Simulation summary

Formula  Symmetry  System  Theory  Remark  Result
zinc-blende InP  F-43m  Be on In's site next to O on P's site, in its lowest form at each charge  HSE06  -  lowest eigenvalue of the elastic dipole tensor in charge state 0 (positive for lattice expansion) -17.9 eV; P_2 (q = 0), elastic dipole tensor eigenvalue with P_1 ≤ P_2 ≤ P_3 (positive for expansion) -17.9 eV; P_1 in the 0 charge state (elastic dipole principal values ordered P_1 ≥ P_2 ≥ P_3, positive for dilatation of the crystal) -4.7 eV
wurtzite gallium mononitride  P6₃mc  Sn–N defect pair (Sn_Ga–Nᵢ), ground-state configuration in each charge state  r2SCAN  the pair may not be bound; not checked against measurements  lowest principal elastic dipole moment at charge +2 and E_F = E_v (positive sign: defect expands the lattice) 17.1 eV; middle of the three eigenvalues of the elastic dipole P, charge state q = +2, Fermi level pinned at the VBM, P > 0 for expansion 25.6 eV; maximum eigenvalue of the elastic dipole tensor P_ij for q = +2 and E_F = E_VBM (positive = expansive) 33.6 eV
wurtzite aluminium nitride  -  Ge–Mg defect pair (Ge_Al–Mg_Al), ground-state configuration in each charge state  DD-r2SCAN  the pair may not be bound; not checked against measurements  lowest principal elastic dipole moment at charge -2 and E_F = E_v (positive sign: defect expands the lattice) 13.9 eV; middle of the three eigenvalues of the elastic dipole P, charge state q = -2, Fermi level pinned at the VBM, P > 0 for expansion 22.9 eV; maximum eigenvalue of the elastic dipole tensor P_ij for q = -2 and E_F = E_VBM (positive = expansive) 23.5 eV
m-hafnium dioxide  -  Y–vacancy defect pair (Y_Hf–Va_O), ground-state configuration in each charge state  DD-r2SCAN  not checked against measurements  lowest principal elastic dipole moment at charge +1 and E_F = E_v (positive sign: defect expands the lattice) 4.4 eV; middle of the three eigenvalues of the elastic dipole P, charge state q = +1, Fermi level pinned at the VBM, P > 0 for expansion 8.2 eV; maximum eigenvalue of the elastic dipole tensor P_ij for q = +1 and E_F = E_VBM (positive = expansive) 8.6 eV